DFT results

## AlB$_7$N$_8$ (Imm2)
r2SCAN+rVV10 results
calculated lowest direct band-gap energy E$_{dir}$: 3.184 eV

## SiGe$_5$N$_8$ (Pm), +0.75% isotropic strain within the (010) plane
HSE06@PBE results
calculated lowest direct band-gap energy E$_{dir}$: 3.852 eV

## Ba2CaZr3O9 (Cmmm)
LDA results
calculated lowest direct band-gap energy E$_{dir}$: 3.338 eV

## InAlO$_3$ (R3), +2.25% (0001) biaxial strain, out-of-plane dimension fixed
GLLB-SC results
calculated lowest direct band-gap energy E$_{dir}$: 4.421 eV